Computed values

We ran r²SCAN on CaPt5Si12 (C2/m, monoclinic) and found that its bulk modulus B is 143 GPa.

When interstitial Si in Ag2CuSbTe4 (I-42m) is calculated with r2SCAN+rVV10 (remark: with the framework broken), the binding energy of a single interstitial Si atom is 0.03 eV.

We ran r²SCAN on the (100) surface of CuNi2O4 (Fd-3m) and found that its energy of hydrogen adsorption with the regularized-restored SCAN (r²SCAN) functional is -1.36 eV, its energy of sulfur adsorption with the regularized-restored SCAN (r²SCAN) functional is 0.28 eV and its hydrogen adsorption energy minus sulfur adsorption energy with the r2SCAN meta-GGA functional is -1.64 eV.

We ran r²SCAN on an interstitial O atom in Mg3Si2 (P4/mbm, tetragonal) and found that its relaxation volume of one O interstitial is 1.8 Å³ and its ΔM_tot of the cell on adding one O atom is 0.00 Bohr magnetons.

When B2Co3Li2 (Pbam, orthorhombic) is calculated with r²SCAN, the volume per atom is 9.0 Å³ per atom.

When FeO6RhSr3 (R-3c, rhombohedral) is calculated with r²SCAN, the G-modulus is 68 GPa and the Young's modulus E is 173 GPa.

When orthorhombic SbZn (Pbca, orthorhombic) is calculated with r2SCAN+rVV10, the formation energy is -0.06 eV atom⁻¹. Experiment gives SbZn (Pbca) a formation enthalpy of -0.0759 eV/atom (298 K).

When Si on the As site in CuAu-type As2GaIn is calculated with r2SCAN+rVV10, against HSE06's band edges, the acceptor ionization energy is 0.07 eV and the ionisation energy of the defect's deepest level with respect to the closer band edge is 0.07 eV.

When AlCrO3 (P2_1/m, monoclinic) is calculated with r²SCAN, the formation energy is -2.78 eV atom⁻¹.

We ran r²SCAN on CaNiRuGe2 (I-4m2) and found that its bulk modulus B is 107 GPa.

When Ga15PtSe40 (P1, triclinic) is calculated with r2SCAN+rVV10 (remark: the magnetic order is undecided), the max. atomic moment is 0.34 Bohr magnetons, the J_s is 0.01 T and the magnetic energy difference ΔE = E_other − E_FM (lowest-energy other order) is 0.0 meV per magnetic atom.

When AuMgY (P-62m, hexagonal) is calculated with r²SCAN, the volume per atom is 22.6 Å³ per atom.

We ran r²SCAN on the AlNb6Sn(2 2 1) surface (Pm-3, cubic) and found that its surface energy is 2.06 J/m^2.

We ran r2SCAN+rVV10 on BeGeP2 (I-42d) and found that its mass density is 3.44 g/cc, its E_compound − E_competing phases is -41 meV/atom and its energy of cohesion is 4.10 eV atom⁻¹.

We ran HSE06 on simonite (As3HgS6Tl) and found that its theoretical direct band gap is 2.29 eV.

We ran r²SCAN on PaAl3 (P63/mmc) and found that its minimum site-exchange energy of two unlike atoms is 2.98 eV.